Relaxed structures from a DFT study of these cases:
- a Ga vacancy with added 2 H near the interface of Al2O3 on GaN(0001)
- a Ga vacancy near the interface of Al2O3 on GaN(0001)

They can include metastable forms and reference structures, such as a clean host or a free molecule. Learned potentials proposed many of the starting structures, and made any amorphous part.

A periodic cell (Al52Ga74H6N75O79, charge +1), relaxed in r2SCAN:
286
Lattice="11.4785 0 0 -0.4415 11.47 0 -0.3313 -0.3754 23.6772" pbc="T T T"
N 7.854 5.496 0.038
N 0.789 10.086 0.03
N 8.737 2.457 0.108
N 2.522 4.011 0.07
N 10.946 4.786 0.122
N 6.956 8.553 0.147
N 6.535 0.174 0.223
N 0.332 1.689 0.184
N 4.74 6.265 0.163
N 1.678 7.064 0.249
N 3.898 9.365 0.183
N 10.036 7.832 0.299
N 9.148 10.887 0.286
Ga 5.155 1.484 0.665
Ga 2.154 2.199 0.69
Ga 7.352 3.737 0.671
Ga 4.306 4.47 0.746
Ga 2.539 10.63 0.735
Ga 8.295 0.734 0.846
Ga 10.471 3.009 0.764
Ga 1.218 5.244 0.793
Ga 9.569 6.002 0.801
Ga 6.548 6.75 0.766
Ga 3.475 7.573 0.813
Ga 0.336 8.357 0.828
Ga 5.664 9.83 0.815
Ga 10.963 11.339 0.788
Ga 8.676 9.083 0.885
N 5.185 1.449 2.657
N 2.111 2.211 2.663
N 10.501 2.977 2.717
N 7.395 3.734 2.673
N 4.305 4.495 2.71
N 1.226 5.269 2.737
N 6.528 6.791 2.728
N 2.54 10.63 2.7
N 10.954 11.381 2.732
N 8.287 0.699 2.773
N 9.61 6.018 2.752
N 3.437 7.567 2.75
N 0.353 8.335 2.764
N 8.722 9.094 2.807
N 5.65 9.862 2.752
Ga 3.431 0.946 3.328
Ga 0.355 1.705 3.348
Ga 5.638 3.222 3.326
Ga 6.507 0.192 3.357
Ga 8.727 2.49 3.364
Ga 2.547 3.983 3.352
Ga 10.942 4.754 3.379
Ga 7.838 5.504 3.354
Ga 4.761 6.278 3.352
Ga 1.673 7.049 3.383
Ga 10.058 7.806 3.383
Ga 6.954 8.573 3.396
Ga 3.871 9.363 3.355
Ga 0.796 10.118 3.388
Ga 9.178 10.89 3.384
N 6.521 0.191 5.308
N 3.426 0.954 5.29
N 0.351 1.706 5.309
N 8.744 2.479 5.323
N 5.643 3.236 5.291
N 2.541 3.995 5.315
N 10.946 4.756 5.335
N 7.85 5.524 5.309
N 4.762 6.297 5.309
N 1.669 7.051 5.334
N 10.067 7.812 5.337
N 6.969 8.593 5.34
N 3.875 9.365 5.305
N 0.789 10.115 5.335
N 9.186 10.889 5.332
Ga 5.189 1.458 5.936
Ga 7.408 3.746 5.943
Ga 4.312 4.51 5.925
Ga 6.533 6.803 5.944
Ga 3.437 7.581 5.94
Ga 5.64 9.879 5.946
Ga 2.557 10.642 5.944
Ga 11.391 -0.072 5.967
Ga 8.293 0.69 5.95
Ga 2.106 2.216 5.969
Ga 10.513 2.973 5.975
Ga 1.225 5.272 5.982
Ga 9.613 6.026 5.957
Ga 0.35 8.329 5.971
Ga 8.747 9.101 5.957
N -0.074 -0.078 7.919
N 8.308 0.676 7.905
N 5.185 1.462 7.883
N 2.101 2.222 7.936
N 10.527 2.965 7.942
N 7.419 3.748 7.894
N 4.31 4.525 7.875
N 9.617 6.021 7.912
N 6.553 6.822 7.893
N 3.441 7.593 7.888
N 0.362 8.326 7.933
N 8.776 9.099 7.91
N 5.651 9.892 7.895
N 2.561 10.65 7.885
N 1.218 5.277 7.951
Ga 6.525 0.213 8.539
Ga 8.743 2.46 8.529
Ga 5.638 3.245 8.49
Ga 4.775 6.315 8.482
Ga 10.075 7.794 8.546
Ga 6.991 8.626 8.508
Ga 3.88 9.383 8.522
Ga 3.432 0.949 8.567
Ga 0.357 1.675 8.625
Ga 2.564 4.005 8.563
Ga 10.922 4.758 8.593
Ga 7.85 5.531 8.554
Ga 1.694 7.072 8.593
Ga 0.817 10.112 8.567
Ga 9.207 10.885 8.569
N 5.633 3.267 10.414
N 4.807 6.335 10.408
N 7.008 8.679 10.444
N 6.508 0.264 10.485
N 3.419 0.972 10.521
N 8.74 2.462 10.464
N 2.586 4.013 10.534
N 7.819 5.532 10.519
N 1.809 6.988 10.513
N 9.996 7.723 10.497
N 3.884 9.409 10.467
N 0.877 10.23 10.458
N 9.232 10.889 10.52
N 0.349 1.639 10.618
N 10.891 4.748 10.578
H 10.923 7.991 10.84
Ga 10.467 2.925 11.14
Ga 7.388 3.723 11.05
Ga 4.381 4.571 11.06
Ga 1.206 5.289 11.114
Ga 6.534 6.888 11.076
Ga 3.503 7.629 11.083
Ga 8.777 9.131 11.111
Ga 5.657 9.944 11.055
Ga 8.293 0.681 11.167
Ga 5.171 1.531 11.154
Ga 2.115 2.229 11.21
Ga 2.563 10.642 11.198
Ga 9.533 5.992 11.299
Ga -0.502 11.238 11.306
H 8.339 0.612 12.7
O 6.638 7.412 12.835
O 4.819 1.891 12.929
O 7.304 3.34 12.865
O 4.828 4.759 12.895
O 1.076 5.055 12.934
O 3.95 7.538 12.869
O 9.148 8.956 12.928
O 5.38 10.021 12.874
O 1.811 2.442 13.051
O 10.355 2.952 13.064
O 9.032 6.118 13.138
H 1.051 8.227 13.097
O -0.204 10.683 13.095
O 2.574 10.846 13.086
O 0.316 7.796 13.557
Al 5.597 3.27 13.742
Al 8.193 7.686 13.683
Al 0.451 3.561 13.79
Al 5.35 8.411 13.809
Al 8.697 2.865 13.879
Al 4.143 6.08 13.867
Al 4.189 10.9 13.916
Al 10.581 9.257 14.124
Al 0.876 6.238 14.3
Al 1.143 11.219 14.314
Al 2.803 2.436 14.547
O 2.613 6.108 14.734
O 8.611 1.301 14.752
O -0.41 5.032 14.803
Al 9.294 5.679 14.914
O 6.999 8.642 14.86
O 5.493 0.469 15.035
O 4.121 3.566 14.99
O 5.153 6.879 15.04
O 4.264 9.422 14.961
O 0.367 0.852 15.131
O 9.612 7.586 15.109
O 2.99 0.782 15.231
O 6.61 2.955 15.236
O 8.892 3.976 15.188
O 0.735 9.75 15.283
O 9.453 10.256 15.259
Al 10.117 0.529 15.38
O 1.341 3.178 15.373
Al 6.987 1.166 15.609
O 7.545 5.932 15.727
Al 7.959 9.657 15.972
Al 6.527 7.333 16.14
Al 7.421 4.194 16.308
O 0.793 6.456 16.361
Al 4.457 0.847 16.51
Al 2.531 6.495 16.45
Al 0.612 1.983 16.645
Al -0.15 4.997 16.587
O 7.228 11.097 16.576
Al 4.325 3.944 16.721
Al 4.076 9.167 16.653
O 10.3 1.477 16.845
O 2.584 8.212 16.846
Al 1.006 9.161 16.896
O 9.801 5.812 16.999
Al 9.613 7.588 17.006
O 7.978 8.284 17.101
O 6.114 1.44 17.227
O 3.781 2.368 17.302
O 5.323 8.053 17.345
O 5.894 4.507 17.376
O 3.205 5.201 17.42
O 10.82 8.82 17.44
O 0.036 3.567 17.546
O 3.949 10.751 17.458
O 8.492 3.821 17.784
Al 7.109 0.365 18.097
O 1.474 1.364 18.104
Al 9.512 2.441 18.059
O 1.561 9.862 18.49
Al 9.053 5.351 18.712
O 8.465 1.169 18.779
Al 3.324 2.329 19.011
O 9.675 7.222 19.023
Al 5.061 7.673 19.064
Al 10.253 9.272 19.111
Al 1.511 -0.02 19.213
Al 5.877 4.639 19.206
O 1.608 6.634 19.34
O 8.666 10.105 19.34
O 5.878 10.775 19.255
O -0.648 10.994 19.293
Al 0.297 3.455 19.407
O 2.13 3.664 19.375
Al 2.9 5.321 19.36
O 4.623 6.008 19.412
O 3.727 8.796 19.418
Al 4.062 10.641 19.363
O 10.544 2.182 19.508
O 10.685 4.949 19.489
O 3.38 0.605 19.605
Al 1.922 8.437 19.641
Al 9.848 0.475 19.682
O 4.814 3.264 19.683
O 7.519 5.206 19.708
Al -0.234 6.664 19.847
O 6.49 8.081 19.934
Al 7.099 9.676 19.863
O 0.101 8.496 20.089
O 1.563 -0.287 21.136
O 6.724 2.075 21.348
O 0.52 3.609 21.32
O 3.006 5.168 21.289
O 3.953 10.611 21.319
O 9.314 0.617 21.413
O 3.395 2.29 21.544
O 5.787 4.772 21.531
O 2.027 8.62 21.462
Al 5.238 2.935 21.567
O 8.947 3.852 21.581
O 10.778 6.32 21.581
O 7.229 9.752 21.632
Al 3.15 0.456 21.673
Al 7.588 5.128 21.654
O 8.011 6.915 21.728
O 4.819 7.64 21.738
O 10.011 9.256 21.742
Al 0.463 9.581 21.762
Al 8.341 2.125 21.897
Al 2.224 3.65 21.855
Al 10.592 4.514 21.916
Al 6.621 8.063 21.887
Al 4.458 5.898 21.978
Al 3.649 8.994 22.007
Al 8.75 10.47 22.147
Al 9.613 7.525 22.154
H -0.022 1.295 22.84
H 6.241 -0.228 22.879
H 1.344 6.717 22.906
N 3.087 0.514 23.645
N 5.255 2.866 23.648

A periodic cell (Al52Ga74H6N75O79, charge +1), relaxed in r2SCAN:
286
Lattice="11.4785 0 0 -0.4415 11.47 0 -0.3313 -0.3754 23.6772" pbc="T T T"
N 7.853 5.494 0.041
N 0.79 10.083 0.032
N 8.737 2.454 0.11
N 2.523 4.008 0.069
N 10.947 4.784 0.116
N 6.956 8.55 0.15
N 6.535 0.17 0.225
N 0.333 1.686 0.183
N 4.741 6.262 0.168
N 3.897 9.361 0.185
N 1.679 7.061 0.251
N 10.036 7.831 0.302
N 9.148 10.886 0.285
Ga 5.155 1.48 0.666
Ga 2.155 2.197 0.688
Ga 7.352 3.734 0.672
Ga 4.307 4.466 0.746
Ga 2.54 10.626 0.737
Ga 8.295 0.731 0.846
Ga 10.473 3.008 0.76
Ga 1.219 5.241 0.79
Ga 9.571 5.999 0.799
Ga 6.549 6.747 0.768
Ga 3.476 7.57 0.816
Ga 0.338 8.354 0.829
Ga 5.664 9.827 0.817
Ga 10.963 11.336 0.787
Ga 8.676 9.082 0.885
N 5.186 1.446 2.658
N 2.113 2.208 2.663
N 10.502 2.975 2.713
N 7.396 3.732 2.673
N 4.307 4.493 2.71
N 1.228 5.266 2.736
N 6.53 6.79 2.73
N 2.541 10.626 2.703
N 10.955 11.379 2.731
N 8.286 0.697 2.772
N 9.612 6.016 2.751
N 3.438 7.564 2.754
N 0.355 8.332 2.765
N 8.722 9.093 2.807
N 5.65 9.859 2.755
Ga 3.432 0.942 3.33
Ga 0.356 1.703 3.346
Ga 5.641 3.218 3.327
Ga 6.508 0.189 3.359
Ga 8.729 2.488 3.363
Ga 2.549 3.979 3.352
Ga 10.944 4.751 3.377
Ga 7.842 5.501 3.355
Ga 4.765 6.274 3.353
Ga 1.674 7.045 3.387
Ga 10.06 7.805 3.38
Ga 6.957 8.571 3.399
Ga 3.872 9.36 3.359
Ga 0.796 10.116 3.39
Ga 9.179 10.889 3.384
N 6.52 0.19 5.311
N 3.425 0.949 5.293
N 0.351 1.706 5.307
N 8.744 2.478 5.32
N 5.645 3.233 5.291
N 2.544 3.991 5.313
N 10.947 4.755 5.332
N 7.853 5.525 5.309
N 4.765 6.295 5.31
N 1.67 7.048 5.339
N 10.067 7.813 5.333
N 6.971 8.595 5.343
N 3.874 9.363 5.312
N 0.787 10.114 5.336
N 9.184 10.889 5.33
Ga 5.188 1.455 5.939
Ga 7.41 3.745 5.944
Ga 4.315 4.506 5.926
Ga 6.537 6.803 5.947
Ga 3.441 7.575 5.941
Ga 2.553 10.637 5.949
Ga 11.388 -0.071 5.967
Ga 8.292 0.689 5.952
Ga 2.106 2.211 5.969
Ga 10.511 2.972 5.973
Ga 1.228 5.264 5.978
Ga 9.619 6.029 5.957
Ga 0.347 8.329 5.972
Ga 8.752 9.102 5.96
Ga 5.641 9.877 5.951
N -0.081 -0.07 7.915
N 8.3 0.68 7.904
N 5.178 1.46 7.885
N 2.1 2.219 7.934
N 10.524 2.967 7.936
N 7.418 3.752 7.893
N 4.313 4.525 7.873
N 9.62 6.026 7.907
N 6.555 6.827 7.892
N 3.441 7.588 7.893
N 0.354 8.329 7.935
N 8.776 9.107 7.909
N 5.644 9.891 7.9
N 2.553 10.645 7.892
N 1.222 5.272 7.95
Ga 6.521 0.216 8.542
Ga 8.741 2.462 8.53
Ga 5.64 3.243 8.493
Ga 4.785 6.312 8.486
Ga 1.69 7.063 8.54
Ga 6.997 8.629 8.512
Ga 3.875 9.38 8.529
Ga 3.426 0.946 8.574
Ga 0.352 1.681 8.621
Ga 2.571 3.997 8.557
Ga 10.918 4.758 8.585
Ga 7.854 5.536 8.553
Ga 10.071 7.799 8.585
Ga 0.797 10.118 8.566
Ga 9.201 10.893 8.569
N 5.634 3.263 10.415
N 4.807 6.336 10.41
N 7.006 8.69 10.445
N 6.503 0.266 10.487
N 3.41 0.959 10.527
N 8.739 2.46 10.465
N 2.594 4.013 10.529
N 7.81 5.529 10.515
N 1.767 7.016 10.524
N 9.931 7.716 10.487
N 3.874 9.403 10.473
N 0.859 10.252 10.457
N 9.228 10.902 10.522
N 0.347 1.661 10.612
N 10.892 4.749 10.566
H 1.08 7.719 10.805
Ga 10.464 2.931 11.14
Ga 7.39 3.715 11.051
Ga 4.393 4.568 11.06
Ga 1.216 5.241 11.095
Ga 6.541 6.891 11.079
Ga 3.538 7.621 11.091
Ga 8.819 9.129 11.111
Ga 5.655 9.951 11.059
Ga 8.289 0.683 11.172
Ga 5.163 1.53 11.157
Ga 2.122 2.232 11.205
Ga 2.555 10.634 11.217
Ga 9.538 6.007 11.281
Ga -0.504 11.271 11.3
H -0.088 7.622 12.619
H 8.324 0.615 12.704
O 6.662 7.425 12.837
O 4.811 1.902 12.931
O 7.308 3.34 12.868
O 4.836 4.763 12.897
O 1.053 5.096 12.919
O 3.977 7.536 12.869
O 9.174 8.978 12.943
O 5.384 10.026 12.877
O 1.814 2.474 13.043
O 10.362 2.966 13.067
O 9.052 6.129 13.133
O -0.205 10.75 13.097
O 2.584 10.864 13.093
O 0.232 7.797 13.515
Al 5.602 3.275 13.744
Al 8.217 7.703 13.691
Al 0.454 3.591 13.793
Al 5.364 8.415 13.813
Al 8.705 2.874 13.883
Al 4.15 6.082 13.869
Al 4.196 10.903 13.921
Al 10.613 9.318 14.113
Al 0.874 6.28 14.29
Al 1.16 11.219 14.319
Al 2.809 2.44 14.537
O 2.611 6.115 14.722
O 8.626 1.31 14.757
O -0.399 5.042 14.81
Al 9.293 5.687 14.916
O 7.001 8.651 14.867
O 5.505 0.475 15.033
O 4.123 3.574 14.991
O 5.158 6.881 15.045
O 4.273 9.427 14.964
O 9.556 7.57 15.138
O 0.394 0.836 15.177
O 3.003 0.786 15.23
O 6.614 2.957 15.238
O 8.891 3.987 15.19
O 0.724 9.719 15.258
O 9.465 10.27 15.269
Al 10.133 0.544 15.393
O 1.348 3.181 15.366
Al 6.998 1.17 15.609
O 7.539 5.93 15.76
Al 7.969 9.662 15.973
Al 6.529 7.341 16.148
Al 7.416 4.197 16.316
O 0.791 6.51 16.33
Al 2.537 6.509 16.436
Al 4.466 0.854 16.509
Al -0.133 5.029 16.589
O 7.237 11.105 16.575
Al 0.626 2.008 16.657
Al 4.316 3.95 16.723
Al 4.08 9.175 16.656
O 10.308 1.521 16.843
O 2.591 8.221 16.843
Al 0.994 9.139 16.884
O 9.815 5.814 17.025
Al 9.59 7.586 17.016
O 7.965 8.303 17.123
O 6.12 1.443 17.228
O 3.781 2.371 17.3
O 5.884 4.5 17.383
O 3.19 5.209 17.414
O 5.319 8.055 17.35
O 10.808 8.815 17.439
O 3.955 10.759 17.461
O 0.082 3.605 17.552
O 8.488 3.825 17.79
Al 7.107 0.361 18.096
O 1.483 1.39 18.131
Al 9.493 2.441 18.068
O 1.552 9.861 18.476
Al 9.052 5.351 18.723
O 8.464 1.163 18.782
Al 3.308 2.324 19.005
O 9.667 7.226 19.04
Al 5.057 7.672 19.066
Al 10.254 9.277 19.109
Al 1.514 -0.021 19.211
Al 5.871 4.633 19.209
O 1.599 6.638 19.335
O 5.882 10.77 19.256
O -0.646 11.002 19.282
Al 0.3 3.459 19.407
O 2.136 3.672 19.391
Al 2.894 5.328 19.362
O 4.618 6.006 19.412
O 3.724 8.798 19.419
O 8.671 10.109 19.353
Al 4.067 10.642 19.366
O 10.54 2.191 19.503
O 10.675 4.947 19.517
O 3.381 0.6 19.609
Al 1.919 8.441 19.637
Al 9.851 0.478 19.685
O 4.81 3.257 19.686
O 7.513 5.205 19.713
Al -0.239 6.669 19.855
O 6.487 8.077 19.938
Al 7.102 9.669 19.862
O 0.1 8.503 20.089
O 1.563 -0.292 21.134
O 6.724 2.07 21.35
O 0.52 3.601 21.322
O 3 5.176 21.295
O 3.955 10.608 21.323
O 9.318 0.619 21.416
O 5.782 4.769 21.534
O 2.027 8.617 21.461
O 3.395 2.286 21.551
Al 5.235 2.929 21.563
O 8.943 3.851 21.584
O 10.785 6.327 21.59
O 7.229 9.749 21.633
Al 3.151 0.453 21.673
Al 7.584 5.125 21.654
O 8.01 6.912 21.732
O 4.819 7.637 21.741
O 10.012 9.256 21.747
Al 0.463 9.577 21.763
Al 8.34 2.124 21.899
Al 2.225 3.649 21.85
Al 10.592 4.515 21.903
Al 6.62 8.061 21.888
Al 4.456 5.896 21.982
Al 3.648 8.991 22.008
Al 8.75 10.469 22.145
Al 9.612 7.526 22.157
H -0.02 1.293 22.838
H 6.241 -0.233 22.881
H 1.347 6.714 22.908
N 3.087 0.509 23.646
N 5.256 2.862 23.651

A periodic cell (Al52Ga74H6N75O79, charge +3), relaxed in r2SCAN:
286
Lattice="11.4785 0 0 -0.4415 11.47 0 -0.3313 -0.3754 23.6772" pbc="T T T"
N 0.795 10.092 0.039
N 8.739 2.464 0.11
N 2.527 4.006 0.082
N 10.95 4.793 0.106
N 7.863 5.5 0.058
N 6.54 0.178 0.228
N 0.335 1.692 0.183
N 4.753 6.265 0.165
N 1.687 7.067 0.246
N 6.967 8.555 0.157
N 3.909 9.37 0.183
N 10.045 7.837 0.297
N 9.152 10.893 0.285
Ga 5.153 1.485 0.664
Ga 2.157 2.197 0.688
Ga 10.476 3.021 0.746
Ga 7.352 3.741 0.664
Ga 4.307 4.476 0.742
Ga 2.542 10.629 0.729
Ga 8.3 0.739 0.838
Ga 1.22 5.25 0.779
Ga 9.582 6.013 0.79
Ga 6.552 6.755 0.766
Ga 3.483 7.579 0.8
Ga 0.343 8.365 0.819
Ga 5.669 9.834 0.811
Ga 10.965 11.343 0.782
Ga 8.686 9.091 0.878
N 5.187 1.453 2.665
N 2.113 2.213 2.667
N 10.505 2.986 2.71
N 7.398 3.742 2.677
N 4.307 4.503 2.713
N 1.228 5.276 2.732
N 6.531 6.8 2.733
N 3.44 7.574 2.747
N 2.543 10.634 2.704
N 10.957 11.388 2.734
N 8.29 0.706 2.773
N 9.615 6.028 2.75
N 0.358 8.342 2.763
N 8.727 9.103 2.808
N 5.653 9.869 2.756
Ga 3.436 0.946 3.333
Ga 0.358 1.708 3.349
Ga 5.646 3.224 3.326
Ga 6.516 0.195 3.362
Ga 8.738 2.494 3.362
Ga 2.55 3.984 3.35
Ga 10.948 4.756 3.376
Ga 7.849 5.508 3.354
Ga 4.767 6.283 3.351
Ga 1.677 7.052 3.381
Ga 10.067 7.812 3.382
Ga 6.964 8.579 3.399
Ga 3.876 9.367 3.357
Ga 0.801 10.122 3.393
Ga 9.186 10.895 3.388
N 6.521 0.203 5.314
N 3.425 0.963 5.294
N 0.348 1.717 5.309
N 8.743 2.49 5.321
N 5.643 3.248 5.291
N 2.539 4.004 5.311
N 10.941 4.767 5.33
N 7.849 5.537 5.309
N 4.76 6.31 5.306
N 1.666 7.061 5.332
N 10.065 7.826 5.337
N 6.969 8.607 5.344
N 3.872 9.378 5.309
N 0.787 10.127 5.341
N 9.186 10.902 5.338
Ga 5.185 1.47 5.942
Ga 7.407 3.758 5.947
Ga 4.308 4.523 5.925
Ga 6.528 6.816 5.948
Ga 3.432 7.593 5.938
Ga 11.389 -0.056 5.979
Ga 8.29 0.703 5.957
Ga 2.102 2.226 5.972
Ga 10.51 2.986 5.979
Ga 1.221 5.28 5.979
Ga 9.611 6.043 5.961
Ga 0.348 8.341 5.977
Ga 8.747 9.115 5.967
Ga 5.635 9.891 5.954
Ga 2.552 10.656 5.958
N -0.071 -0.063 7.933
N 8.303 0.69 7.912
N 5.184 1.478 7.888
N 2.099 2.23 7.932
N 10.523 2.976 7.94
N 7.419 3.762 7.895
N 4.31 4.54 7.869
N 1.214 5.278 7.941
N 9.61 6.041 7.909
N 6.546 6.836 7.892
N 3.44 7.606 7.88
N 0.358 8.337 7.94
N 8.776 9.113 7.918
N 5.641 9.905 7.9
N 2.555 10.665 7.901
Ga 6.521 0.224 8.546
Ga 8.744 2.474 8.539
Ga 5.639 3.263 8.499
Ga 4.769 6.329 8.49
Ga 6.988 8.636 8.516
Ga 3.873 9.389 8.539
Ga 3.432 0.967 8.582
Ga 0.358 1.697 8.64
Ga 2.568 4.009 8.558
Ga 10.911 4.77 8.591
Ga 7.848 5.546 8.562
Ga 1.693 7.071 8.57
Ga 10.076 7.804 8.568
Ga 0.811 10.124 8.559
Ga 9.208 10.899 8.576
N 5.635 3.293 10.415
N 4.796 6.351 10.409
N 6.998 8.692 10.441
N 6.499 0.275 10.493
N 3.418 0.989 10.529
N 8.745 2.473 10.477
N 2.6 4.011 10.515
N 7.809 5.548 10.513
N 1.831 6.96 10.482
N 9.972 7.728 10.511
N 3.867 9.414 10.477
N 0.868 10.185 10.496
N 9.237 10.906 10.528
N 0.357 1.67 10.628
N 10.874 4.768 10.559
H 0.72 9.252 10.884
H 10.867 7.945 10.955
Ga 7.389 3.745 11.062
Ga 4.374 4.59 11.089
Ga 1.202 5.276 11.061
Ga 6.526 6.899 11.095
Ga 3.481 7.643 11.131
Ga 8.758 9.149 11.133
Ga 5.646 9.945 11.069
Ga 8.286 0.698 11.158
Ga 5.163 1.563 11.168
Ga 2.123 2.255 11.248
Ga 10.48 2.955 11.165
Ga 2.592 10.688 11.226
Ga -0.062 -0.147 11.324
Ga 9.52 5.999 11.333
H 8.324 0.591 12.703
O 6.641 7.407 12.839
O 4.832 1.966 12.923
O 7.327 3.384 12.87
O 4.79 4.797 12.907
O 1.093 5.053 12.868
O 3.921 7.506 12.895
O 9.112 8.975 12.925
O 5.374 9.988 12.876
O 1.834 2.487 13.077
O 10.382 3.017 13.076
O 9.03 6.101 13.148
O -0.191 10.76 13.073
O 2.6 10.885 13.086
O 0.163 7.836 13.455
Al 8.2 7.681 13.71
Al 5.612 3.328 13.757
Al 0.477 3.624 13.834
Al 5.342 8.369 13.832
Al 8.719 2.905 13.899
Al 4.034 6.062 13.945
Al 4.199 10.863 13.934
Al 0.832 6.376 14.031
Al 10.665 9.243 14.039
Al 1.168 11.233 14.324
Al 2.815 2.462 14.585
O 8.649 1.298 14.698
O -0.313 5.175 14.846
O 2.454 6.17 14.794
O 6.982 8.621 14.871
O 5.518 0.473 14.994
O 4.128 3.637 14.994
Al 9.315 5.703 14.954
O 4.268 9.406 14.969
O 0.392 0.859 15.14
O 5.115 6.859 15.053
O 9.531 7.567 15.143
O 3.018 0.798 15.232
O 6.66 2.958 15.218
O 8.971 3.981 15.22
O 9.482 10.228 15.205
O 0.762 9.764 15.276
Al 10.141 0.494 15.364
O 1.346 3.191 15.407
Al 7.022 1.151 15.579
O 7.511 5.902 15.695
Al 7.997 9.628 15.952
Al 6.515 7.31 16.148
Al 7.45 4.191 16.323
Al 4.49 0.843 16.494
Al 2.413 6.485 16.538
O 7.278 11.095 16.541
Al -0.164 5.019 16.643
Al 0.601 1.975 16.65
Al 4.338 3.976 16.735
Al 4.063 9.147 16.66
O 10.303 1.413 16.852
O 0.742 6.442 16.906
O 2.569 8.217 16.853
Al 0.991 9.158 16.897
O 9.731 5.79 16.992
Al 9.615 7.578 17.047
O 7.97 8.276 17.118
O 6.142 1.423 17.192
O 3.809 2.376 17.266
O 5.913 4.508 17.381
O 3.235 5.217 17.449
O 5.316 8.039 17.355
O 10.783 8.874 17.425
O 3.961 10.75 17.449
O -0.052 3.525 17.549
O 8.486 3.795 17.806
Al 9.553 2.44 18.047
Al 7.145 0.356 18.069
O 1.512 1.401 18.126
O 1.564 9.867 18.496
Al 9.056 5.336 18.713
O 8.479 1.171 18.779
Al 3.266 2.312 18.942
O 9.7 7.207 19.015
Al 5.066 7.67 19.07
Al 10.275 9.3 19.102
Al 1.523 -0.016 19.219
Al 5.881 4.63 19.194
O 5.899 10.778 19.235
Al 4.083 10.651 19.347
O -0.633 11.015 19.3
Al 0.297 3.443 19.411
O 2.122 3.669 19.376
Al 2.917 5.317 19.382
O 3.744 8.808 19.446
O 8.686 10.108 19.381
O 10.551 2.173 19.53
O 10.685 4.933 19.524
O 4.645 6.006 19.462
O 1.665 6.64 19.467
O 3.39 0.61 19.611
Al 9.852 0.482 19.687
O 4.795 3.265 19.67
O 7.519 5.205 19.714
Al 1.937 8.444 19.653
Al -0.196 6.663 19.824
O 6.496 8.081 19.945
Al 7.106 9.678 19.861
O 0.107 8.508 20.087
O 1.571 -0.272 21.148
O 0.529 3.587 21.336
O 3.03 5.136 21.316
O 3.981 10.628 21.329
O 9.316 0.623 21.426
O 6.712 2.061 21.371
Al 5.224 2.931 21.517
O 2.032 8.649 21.481
O 3.414 2.284 21.58
O 8.944 3.852 21.588
O 5.803 4.752 21.555
Al 7.595 5.124 21.623
O 10.798 6.33 21.578
O 7.228 9.752 21.641
Al 3.168 0.457 21.655
O 8.018 6.908 21.744
Al 0.467 9.59 21.749
O 4.832 7.64 21.762
O 10.025 9.261 21.765
Al 8.342 2.124 21.881
Al 2.232 3.634 21.851
Al 10.6 4.523 21.867
Al 6.629 8.061 21.873
Al 4.477 5.892 21.956
Al 3.665 9.005 21.987
Al 9.629 7.526 22.136
Al 8.755 10.469 22.132
H -0.012 1.297 22.838
H 6.241 -0.224 22.882
H 1.351 6.721 22.901
N 3.093 0.512 23.656
N 5.262 2.865 23.673
